According to DFT-PBEsol, Ba3SiS5 in I4/mcm has an electron effective mass of 1.29 m_e. At the DFT-PBEsol level, CdGaAsS in R3m shows an electron effective mass of 0.04 m_e. At the OFR2 level, SrP4 in P2_1/c shows an electron effective mass of 1.14 m_e. At the DFT-PBEsol level, HgCd2STe2 in C2 (remark: doubtful: the gap is so narrow that the bands may be inverted) shows an electron effective mass of 0.29 m_e. According to DFT (LDA), ordered Sc0.4In0.2Al0.2Ga0.2N in Cm has an electron effective mass of 0.54 m_e. According to TASK, Ba2Sr2As2O in I4/mmm has an electron effective mass of 0.31 m_e. According to DFT-PBEsol, Cs3TaTe2Po2 in Fmm2 has an electron effective mass of 0.86 m_e. According to DFT-r2SCAN, LuHfTaO6 in P42nm has an electron effective mass of 1.69 m_e.